First-principles data

r2SCAN gives Al on Ga's site next to Be on Ga's site in wurtzite GaN (P63mc) (charge 0, Cs symmetry, atom: the defect's Be, with 3 N as neighbours) an ωE (stiffest axis, all other atoms clamped) of 640 cm-1, a second-highest vibrational wavenumber from the single-atom partial Hessian (all other atoms frozen) of 634 cm-1 and a lowest vibrational wavenumber from the single-atom partial Hessian (all other atoms frozen) of 368 cm-1. r2SCAN predicts that N on O's site in cubic Sc2O3 (Ia-3) (charge -1, C1 symmetry, atom: the defect's N, with 4 Sc as neighbours) has an ωE (stiffest axis, all other atoms clamped) of 660 cm-1, a second-highest vibrational wavenumber from the single-atom partial Hessian (all other atoms frozen) of 522 cm-1 and a lowest vibrational wavenumber from the single-atom partial Hessian (all other atoms frozen) of 509 cm-1. HSE06 at r²SCAN's lattice predicts that the F_{O}-v_{Si} associate in sinoite (disilicon dinitride oxide) (charge -1, C1 symmetry, atom: the defect's F, with 1 Si as neighbours) has an ωE (stiffest axis, all other atoms clamped) of 727 cm-1. HSE06 at r²SCAN's lattice predicts that Be_{Al} in alpha-alumina (R-3c) (charge -1, C3 symmetry, atom: the defect's Be, with 3 O as neighbours) has an ωE (stiffest axis, all other atoms clamped) of 715 cm-1. r2SCAN predicts that the N_{O}-Sc_{Hf} associate in ferroelectric orthorhombic hafnium oxide (charge +3, at a 3-fold site of O, C1 symmetry, atom: the defect's N, with 2 O, 1 Sc and 1 Hf as neighbours) has an ωE (stiffest axis, all other atoms clamped) of 916 cm-1, a second-highest vibrational wavenumber from the single-atom partial Hessian (all other atoms frozen) of 722 cm-1 and a lowest vibrational wavenumber from the single-atom partial Hessian (all other atoms frozen) of 421 cm-1. r2SCAN gives C_{S} in tungstenite (tungsten disulfide) (P6_3/mmc) (2H polytype, at the measured lattice, charge -1, C3v symmetry, atom: the defect's C, with 3 W as neighbours) an ωE (stiffest axis, all other atoms clamped) of 624 cm-1, a second-highest vibrational wavenumber from the single-atom partial Hessian (all other atoms frozen) of 618 cm-1 and a lowest vibrational wavenumber from the single-atom partial Hessian (all other atoms frozen) of 603 cm-1. r2SCAN gives the B_{Al}-S_{N} associate in wurtzite aluminum nitride (charge +1, Cs symmetry, atom: the defect's B, with 3 N and 1 S as neighbours) an ωE (stiffest axis, all other atoms clamped) of 678 cm-1, a second-highest vibrational wavenumber from the single-atom partial Hessian (all other atoms frozen) of 677 cm-1 and a lowest vibrational wavenumber from the single-atom partial Hessian (all other atoms frozen) of 610 cm-1. r2SCAN predicts that the Be_{Ga}-Si_{Ga} associate in zinc-blende gallium arsenide (F-43m) (charge 0, Cs symmetry, atom: the defect's Be, with 4 As as neighbours) has an ωE (stiffest axis, all other atoms clamped) of 468 cm-1, a second-highest vibrational wavenumber from the single-atom partial Hessian (all other atoms frozen) of 455 cm-1 and a lowest vibrational wavenumber from the single-atom partial Hessian (all other atoms frozen) of 421 cm-1.